Simulation summary

Within DFT-PBEsol, vanadium at the titanium position next to a vacant titanium site in rock-salt titanium(III) nitride (Fm3̄m, no. 225) (in the lowest-lying minimum on its diffusion path) (remark: not checked against measurements) is found to have a local moment on the solute of 0.0 μB and a change in the total moment from the defect of 0.0 μB.
Within RPBE, Mn on Ni's site next to a vacancy of Ni in Ni (Fm-3m) (in the lowest form on its migration path) is found to have a local moment on the solute of 3.3 μB and a change in the total moment from the defect of 1.9 μB.